## amorphous Si3N4 with 4.3 NH2 and 4.3 NH per nm², reaction CHO2* + H* → HCOOH at a full inhibitor layer of HCOOH (bound by HCOOH + NH2* → CHO2* + NH3; 4.3 per nm²), 1.16 nm² cell
r2SCAN+rVV10 results
remark: its edge-sharing tetrahedra may be unusually reactive; one patch of a glass that a learned potential made; the slab has a lower form
length of the new N-Si bond in the product: 2.03 Å

## Si(110) with H termination away from the reaction site, reaction NH3(g) → NH2* + H* (dissociative adsorption) at two bonded surface atoms (bare Si and bare Si), 1.25 nm² cell
r2SCAN+rVV10 results
N-Si bond length of the newly formed bond in the product: 1.73 Å
H-Si bond length of the newly formed bond in the product: 1.50 Å

## bare silicon (001) wafer surface, 2×1 reconstructed, reaction NH3(g) → NH2* + H* (dissociative adsorption; NH2 goes to the Si atom and H to the Ge atom) at the two atoms of one dimer (bare Si and bare Ge), 2.36 nm² cell
r2SCAN+rVV10 results
N-Si bond length of the newly formed bond in the product: 1.72 Å
H-Ge bond length of the newly formed bond in the product: 1.54 Å